Calculated properties

With r2SCAN+rVV10, we obtain for ZnBeTe2 (Pna21) a V/N of 25.1 Å³/atom.

Calculations on Zn6InAl8Sb9Te6 (C2) with r²SCAN yield a r2SCAN high-frequency relative permittivity of 9.66.